DFT results

Calculations on a native O interstitial (O_i) in polar orthorhombic hafnia [Pca21, orthorhombic] (spin-polarized, total moment 1 μB at charge state -1 and 0 μB at charge state -2) with HISS (remark: one charge is never the lowest (negative U); such values missed their lab check) yield a vertical emission energy if radiative (electron capture at charge -1) of 2.62 eV, a vertical photoionization energy (electron release from charge -2) of 6.29 eV, a vertical emission energy if radiative (hole capture at charge -2) of 0.68 eV and a vertical photoionization energy (hole release from charge -1) of 4.35 eV.

With harmonic transition-state theory on r2SCAN+rVV10//rev-vdW-DF2, we obtain for the reaction Ti(CH3)2Cp2* + H* → Ti(CH3)Cp2* + CH4* on Si-terminated C54-TiSi2(111) precovered with 13.2 H per nm² (simulation cell of 1.82 nm² in the surface plane) (remark: the same calculation in rev-vdW-DF2 missed its lab check on clean surfaces' barriers; the surface itself rearranges; the layer rearranges into a lower form than its reference; the layer has a lower arrangement that the search missed; the search may have missed a lower arrangement of the layer; may include a further rebuilding of the surface; only an estimate, as no saddle converged; may be too fast, as any rise to the separated fragments isn't counted) a log10 of the forward rate constant in s⁻¹ (200 °C, per site at unit coverages) of 1.6, a log10 of the forward rate constant in s⁻¹ (300 °C, per site at unit coverages) of 3.5 and a log10 of the forward rate constant in s⁻¹ (400 °C, per site at unit coverages) of 4.9.

Calculations on the exchange reaction WH3(O)Cl(g) + SiH4(g) → WH4(O)(g) + SiH3Cl(g) with ωB97X-D3(BJ) yield an activation entropy at 298 K and 1 bar (from separated reactants, singlet path) of -149.6 J/(mol K) and a zero-point contribution to the activation enthalpy (from separated reactants, singlet path) of 9.0 kJ/mol.

With LAK ΔSCF on r2SCAN geometries, we obtain for an O atom (of a hydroxyl; neighbours Ga at 1.90 Å (which has 4 O), Ga at 2.04 Å (5 O); H at 0.982 Å; 0.98 Å from the defect) at interstitial H (charge +1; as a hydroxyl; nearest metals Ga at 2.3 Å, Ga at 2.4 Å, Ga at 2.6 Å, Zn at 2.6 Å and Ga at 3.1 Å) in gallium zinc oxide (amorphous, 5 Ga per 1 Zn) (remark: a learned potential made the glass; without the cell's charged background, about 0.2 eV higher per unit of positive charge) a core-level O 1s binding-energy shift (relative to its element's mean in the defect-free film) of 1.72 eV.

Calculations on K on Cu's site in amorphous Cu50Zr50 (mean over sites) with DFT-r2SCAN (remark: a learned potential made the glass) yield a Bader charge of K of 0.48 e, a Bader volume of K of 15.6 Å³, a magnetic moment of K of 0 μB and a distance from K to its nearest atom of 2.80 Å.

Calculations on Zn at the Σ7 (321)[-111] symmetric tilt grain boundary in bcc Mo (substituting for Mo, 5.38 solute atoms per nm²) with DFT-r2SCAN yield a shortest Zn-Mo distance of 2.49 Å, a shortest Zn-Zn distance of 2.73 Å, a Bader charge of the Zn solute of -0.36 e and an expansion normal to the boundary, relative to the clean one of -0.19 Å.

Calculations on an O atom (neighbours Ga at 1.86 Å (which has 4 O), In at 2.07 Å (6 O), In at 2.09 Å (6 O); 2.92 Å from the defect) at an O vacancy (charge +2; the missing O was bonded to 4 In; nearest metals In at 2.5 Å, In at 2.6 Å, In at 2.7 Å, In at 2.8 Å and Ga at 2.9 Å) in indium gallium oxide (amorphous, 3 In per 1 Ga) with HSE06 ΔSCF on r2SCAN geometries (remark: not checked against measurements; a learned potential made the glass; without the cell's charged background, about 0.2 eV higher per unit of positive charge) yield a core-level O 1s binding-energy shift (relative to its element's mean in the defect-free film) of -0.10 eV.

Calculations on a native C interstitial (C_i) in diamond (carbon) (charge -2, Cs symmetry, further mode above the host's phonon bands: the 2nd highest of 2, largest on a C with 4 C as neighbours) with DFT-r2SCAN (remark: the structure may be metastable in r2SCAN) yield a harmonic wavenumber of 1405 cm-1.

With HSE06+D3(BJ)//r2SCAN+rVV10, we obtain for a 6-atom Sn nanocluster on the Si(100)-(2×1) surface whose dimer atoms are each terminated by one H (lowest-energy structure found, unreacted with the surface) (remark: the same calculation in r2SCAN+rVV10 missed its lab check; the intact adatom is only metastable) a binding energy per atom against isolated adatoms (positive if bound) of 1.62 eV.

Calculations on the elementary step Al(CH3)F* + * → AlF* + CH3* on Pt(111) with harmonic transition-state theory on r2SCAN+rVV10//rev-vdW-DF2 (remark: the same calculation in rev-vdW-DF2 missed its lab check on barriers) yield a log10 of the backward rate constant in s⁻¹ (300 °C, per site at unit coverages) of 8.8.

With DFT-HSE06, we obtain for the Ge–Na complex (Ge_Si–Na_i) in low quartz (silicon dioxide) (total spin moment of 0 μB in the +1 charge state and 1 μB in the 0 charge state, with a metastable structure in the +1 charge state) (remark: one charge is never the lowest (negative U); one vibration describes it poorly; from an extrapolated curve; such values missed their lab check) a Huang Rhys factor (charge 0, from the geometry of charge +1) of 81.

With PBEsol on HSE06 geometries, we obtain for a Tc substitutional on Al (Tc_Al) in wurtzite aluminum nitride [P63mc, hexagonal] (charge +1, spin 1/2, about Cs symmetry, nucleus: Tc with 4 N at 1.90 to 2.07 Å, part of the defect and with the most spin) (remark: not checked against measurements) a quadrupole coupling eQVzz/h of ⁹⁹Tc of -40.7 MHz.

With r2SCAN with semicore states, we obtain for an O atom (bonded to 3 In and 1 Zn at 2.08 to 2.36 Å) in amorphous mixed oxide of indium, gallium and zinc in the atomic proportions 3:2:1 (defect-free quenched configuration #5) (remark: such values missed their lab check; a learned potential made the glass) a quadrupole coupling C_Q of ¹⁷O of 3.57 MHz.

With LAK on r2SCAN geometries, we obtain for an In atom (bonded to 6 O at 2.11 to 2.34 Å) in indium zinc oxide (amorphous, 1 In per 1 Zn) (defect-free quenched configuration #5) (remark: such values missed their lab check, which had only other elements; a learned potential made the glass) a quadrupole coupling C_Q of ¹¹⁵In of -81 MHz.

Calculations on the wet-etch reaction in which HF in water breaks the Si-Si bond of silicon modeled as a Si(OH)3-SiH2F cluster (3 extra explicit H2O, [etchant] = 1 M, associative pathway) with PBE0-D3(BJ)/SMD//B3LYP-D4 (remark: this method missed its lab check) yield a Gibbs energy of the product complex relative to the separated reactants (25 °C) of -104.8 kJ/mol.

With r2SCAN on HSE06 geometries, we obtain for the Cl–Sc complex (Cl_O–Sc_Zr) in monoclinic zirconium dioxide (charge -1, spin 1/2, on the O site with 3 Zr at a mean 2.09 Å, about C1 symmetry, nucleus: Sc with 6 O at 2.03 to 2.61 Å and 1 Cl at 2.40 Å, part of the defect, 4.63 Å from the atom with the most spin) (remark: not checked against measurements) a quadrupole coupling eQVzz/h of ⁴⁵Sc of -17.0 MHz.

With transition-state theory on RPBE with PBEsol's prefactor, we obtain for Ru/Pd(111) (single adatom, B step, triangular microfacet) (remark: the same calculation in r2SCAN+rVV10 missed its lab check on barriers; the adatom is metastable, as it's lower once it enters or rearranges the surface; the slab's magnetism may be an artefact; the prefactor is assumed, and may be tenfold off; only a scale, as the barrier is under 3 kT) a rate per path of descending the step by exchange (25 °C) of 1.9e+12 s⁻¹, a rate per path of descending the step by exchange (100 °C) of 2e+12 s⁻¹, a rate per path of descending the step by exchange (250 °C) of 2.1e+12 s⁻¹ and a rate per path of descending the step by exchange (400 °C) of 2.2e+12 s⁻¹.

With harmonic transition-state theory on r2SCAN+rVV10//rev-vdW-DF2, we obtain for the reaction Ru(cod)(CO)3* → Ru(cod)(CO)2* + CO* on Ru(0001) precovered with 7.5 NH per nm² (1.59 nm² cell, cod: 1,5-cyclooctadiene) (remark: the same calculation in rev-vdW-DF2 missed its lab check on clean surfaces' barriers; it may split as it lands; the layer has a lower arrangement that the search missed; may be too fast, as any rise to the separated fragments isn't counted) a log10 of the forward rate constant in s⁻¹ (200 °C) of 11.6, a log10 of the forward rate constant in s⁻¹ (300 °C) of 11.8 and a log10 of the forward rate constant in s⁻¹ (400 °C) of 12.0.

Calculations on anatase-phase TiO2 (space group I41/amd) with 1.56% of the Ti atoms replaced by Ce (4.6×10²⁰ cm⁻³) (periodic neutral impurities, r2SCAN lattice of the undoped host, spin-orbit coupling neglected) with TASK on r2SCAN geometries (remark: not checked against measurements) yield a number of free carriers per dopant in the host's bands of 0.00.

With DD-r2SCAN, we obtain for Ru in an interstitial position (Ru_i) in zinc-blende gallium(III) arsenide (spin-polarized, total moment 0 μB at charge state +2 and 1 μB at charge state +1) a transition level above valence band (+2/+1) of 0.22 eV and a transition level below conduction band (+2/+1) of 1.13 eV.

With r2SCAN on HSE06 geometries, we obtain for the Ca–F complex (Ca_Ga–F_O) in β-gallium(III) oxide [C2/m, monoclinic] (charge +1, spin 1/2, on the O site with 3 Ga at a mean 1.91 Å and the Ga site with 6 O at a mean 2.00 Å, about C1 symmetry, nucleus: F with 2 Ga at 1.90 to 2.18 Å and 1 Ca at 2.24 Å, part of the defect, 3.58 Å from the atom with the most spin) a net spin on the atom (in its Voronoi cell) of 0.000 electrons.

Calculations on the Al(CH3)2Cl + RuCl2(CO)3 → Al(CH3)2Cl2 + RuCl(CO)3 reaction with all species adsorbed on Al/Ru-terminated RuAl(110) with harmonic transition-state theory on rev-vdW-DF2 (remark: this method missed its lab check on barriers; a lower minimum lies just before the saddle; only an estimate, as no saddle converged; further bonds break past the saddle) yield a log10 of the forward rate constant in s⁻¹ (200 °C, per site at unit coverages) of 13.0, a log10 of the forward rate constant in s⁻¹ (300 °C, per site at unit coverages) of 13.1 and a log10 of the forward rate constant in s⁻¹ (400 °C, per site at unit coverages) of 13.1.

Calculations on the Al recoil in aluminum oxide (Al2O3) (corundum lattice, 190-atom box at 0 K, struck atom with 6 bonds to O, knock-on direction tilted roughly 3° from [0001], 46° from heading straight at a bonded atom, Al atom 2.6 Å ahead lying 0.1 Å off the initial line of flight) with r2SCAN molecular dynamics yield a greatest kinetic energy of any other atom (after a recoil of 39.1 eV) of 25.2 eV.

Calculations on the Mo/Si-terminated tetragonal MoSi2(110) surface with subsurface interstitial O (adsorbate density 5.6 O nm⁻² (3/cell), lowest-energy position of the weakest-bound atom for depths from 2.15 to 4.3 Å, remaining adsorbates on the surface) with BEEF-vdW on rescaled rev-vdW-DF2 geometries (remark: the same calculation in rev-vdW-DF2 missed its lab check on pure metals) yield an energy relative to O on the surface of 3.88 eV.